Computed values

DFT-PBE gives LuBiBr6 [R3, No. 146] a ρ_calc of 4.31 g/cm³, an energy relative to competing phases of -1 meV atom⁻¹ and a cohesive energy per atom of 3.19 eV atom⁻¹.

DFT-r2SCAN predicts that Mn2P [Pnma] has a ρ_calc of 6.50 g/cm³, an energy relative to competing phases of -62 meV atom⁻¹, a cohesive energy per atom of 3.83 eV atom⁻¹ and a total DOS at the Fermi energy of 0.25 per eV per atom. In the lab, Mn2P (Fe2P type, P-62m) shows a density of 6.32 g/cm³.

DFT-r2SCAN gives elpasolite Cs2NaLuF6 a ρ_calc of 5.32 g/cm³, an energy relative to competing phases of -32 meV atom⁻¹ and a cohesive energy per atom of 4.79 eV atom⁻¹.

DFT-r2SCAN gives BaCuTe2 [P21/c, No. 14] a ρ_calc of 6.23 g/cm³, an energy relative to competing phases of 88 meV atom⁻¹, a cohesive energy per atom of 3.63 eV atom⁻¹ and a total DOS at the Fermi energy of 0.09 per eV per atom.

r²SCAN+U gives Mn2V3O8 [R-3, No. 148] a ρ_calc of 4.36 g/cm³.

DFT-PBE predicts that TmPdPtSn [F-43m, No. 216] has a ρ_calc of 12.72 g/cm³, an energy relative to competing phases of 30 meV atom⁻¹ and a total DOS at the Fermi energy of 0.44 per eV per atom.

r²SCAN+U predicts that Ca4NiO5 [R-3m, No. 166] has a ρ_calc of 3.92 g/cm³ and an energy relative to competing phases of 40 meV atom⁻¹.

DFT-PBE predicts that LaPdHTe [P3m1, No. 156] has a ρ_calc of 7.59 g/cm³, an energy relative to competing phases of -56 meV atom⁻¹ and a cohesive energy per atom of 4.15 eV atom⁻¹.

DFT-r2SCAN predicts that Hf7Ge3O20 [P1] has a ρ_calc of 8.89 g/cm³ and a cohesive energy per atom of 6.90 eV atom⁻¹.

DFT-r2SCAN gives Cu2ZnO2 [I-42d, No. 122] a ρ_calc of 6.13 g/cm³ and a cohesive energy per atom of 3.77 eV atom⁻¹.

DFT-PBE predicts that CeZr4N5 [R-3m, No. 166] has a ρ_calc of 7.47 g/cm³, an energy relative to competing phases of -2 meV atom⁻¹, a cohesive energy per atom of 7.26 eV atom⁻¹ and a total DOS at the Fermi energy of 0.48 per eV per atom.

DFT-PBE predicts that Na2Ca2O3 [I41md, No. 109] has a ρ_calc of 2.42 g/cm³, an energy relative to competing phases of 107 meV atom⁻¹ and a cohesive energy per atom of 4.28 eV atom⁻¹.

r²SCAN+U predicts that CsVF4 [P4/mmm, No. 123] has a ρ_calc of 4.23 g/cm³ and an energy relative to competing phases of 11 meV atom⁻¹.

r²SCAN+U predicts that MnMoO4 [I41md, No. 109] has a ρ_calc of 5.50 g/cm³ and a total DOS at the Fermi energy of 0.032 per eV per atom. As measured, MnMoO4 (α, C2/m) has a density of 4.05 g/cm³ (297 K, pycnometry).

r²SCAN+rVV10 predicts that LuHO [F-43m, No. 216] has a ρ_calc of 9.46 g/cm³, an energy relative to competing phases of -22 meV atom⁻¹ and a cohesive energy per atom of 5.77 eV atom⁻¹.

r²SCAN+rVV10 gives H2TeO4 [P21/c] a ρ_calc of 4.81 g/cm³, an energy relative to competing phases of 14 meV atom⁻¹ and a cohesive energy per atom of 3.69 eV atom⁻¹.

DFT-r2SCAN predicts that CeCo2Ni2Si [Cccm, No. 66] has a ρ_calc of 8.22 g/cm³, an energy relative to competing phases of 57 meV atom⁻¹, a cohesive energy per atom of 4.95 eV atom⁻¹ and a total DOS at the Fermi energy of 0.78 per eV per atom.

DFT-r2SCAN predicts that BaPa2O6 [P63/mcm, No. 193] has a ρ_calc of 6.78 g/cm³, an energy relative to competing phases of 98 meV atom⁻¹ and a cohesive energy per atom of 7.20 eV atom⁻¹.

r²SCAN+rVV10 gives KNa3TeO5 [C2/m, No. 12] a ρ_calc of 3.57 g/cm³, an energy relative to competing phases of 33 meV atom⁻¹ and a cohesive energy per atom of 3.80 eV atom⁻¹.

r²SCAN+rVV10 gives FeAu3Cl6 [R-3, No. 148] a ρ_calc of 6.25 g/cm³, an energy relative to competing phases of 17 meV atom⁻¹ and a cohesive energy per atom of 3.06 eV atom⁻¹.

DFT-PBE gives Y4UIr [P4/mcc, No. 124] a ρ_calc of 7.86 g/cm³, an energy relative to competing phases of 242 meV atom⁻¹, a cohesive energy per atom of 5.20 eV atom⁻¹ and a total DOS at the Fermi energy of 1.84 per eV per atom.

DFT-r2SCAN predicts that rh-In2O3 (no spin) has a ρ_calc of 7.23 g/cm³ and a cohesive energy per atom of 4.49 eV atom⁻¹. Experiment gives In2O3 (Ia-3) a cohesive energy of 4.49 eV per atom. Experiment gives In2O3 (hexagonal, R-3c) a density of 7.311 g/cm³.

DFT-r2SCAN gives CaEr2O4 [Pnma, No. 62] a ρ_calc of 7.76 g/cm³ and an energy relative to competing phases of 47 meV atom⁻¹.

DFT-PBE gives CsAl2F7 [R-3m, No. 166] a ρ_calc of 1.52 g/cm³, an energy relative to competing phases of 95 meV atom⁻¹ and a cohesive energy per atom of 4.89 eV atom⁻¹.